First-principles data

N2* → 2 N* on Al/Ni-terminated NiAl(110) | harmonic transition-state theory on r²SCAN+rVV10//rev-vdW-DF2 (remark: the same calculation in rev-vdW-DF2 missed its lab check on barriers) | log10 of the forward rate constant in s⁻¹ (200 °C) -8.5 | log10 of the forward rate constant in s⁻¹ (300 °C) -5.0 | log10 of the forward rate constant in s⁻¹ (400 °C) -2.5 | log10 of the backward rate constant in s⁻¹ (300 °C, per site at unit coverages) -11.8 | log10 of the reaction probability per collision from the gas (300 °C) -18.5
reaction dmap* + HI* → Hdmap* + I* on Ni(111), Hdmap: 1-dimethylamino-2-propanol, dmap: 1-dimethylamino-2-propoxide | harmonic transition-state theory on optB88-vdW//rev-vdW-DF2 (remark: the same calculation in rev-vdW-DF2 missed its lab check on barriers; the path may rise further; only an estimate, as no saddle converged) | log10 of the forward rate constant in s⁻¹ (200 °C, per site at unit coverages) 7.3 | log10 of the forward rate constant in s⁻¹ (300 °C, per site at unit coverages) 8.2 | log10 of the forward rate constant in s⁻¹ (400 °C, per site at unit coverages) 8.9 | log10 of the backward rate constant in s⁻¹ (300 °C, per site at unit coverages) -1.4
reaction (MeCp)* → cyclo[C(CH2)CHCHCHCH]* + H* on Rh(211) | harmonic transition-state theory on optB88-vdW//rev-vdW-DF2 (remark: the same calculation in rev-vdW-DF2 missed its lab check on barriers) | log10 of the forward rate constant in s⁻¹ (200 °C) 8.5 | log10 of the forward rate constant in s⁻¹ (300 °C) 9.2 | log10 of the forward rate constant in s⁻¹ (400 °C) 9.7 | log10 of the backward rate constant in s⁻¹ (300 °C, per site at unit coverages) 6.0
NH3(a) + Cl(a) → NH2(a) + HCl(a) step on a β-Mo2N(001) slab with both Mo and N in the terminating layer | harmonic transition-state theory on r²SCAN+rVV10//rev-vdW-DF2 (remark: the same calculation in rev-vdW-DF2 missed its lab check on barriers; the program warned about an electronic state) | log10 of the forward rate constant in s⁻¹ (200 °C, per site at unit coverages) -5.8 | log10 of the forward rate constant in s⁻¹ (300 °C, per site at unit coverages) -2.7 | log10 of the forward rate constant in s⁻¹ (400 °C, per site at unit coverages) -0.6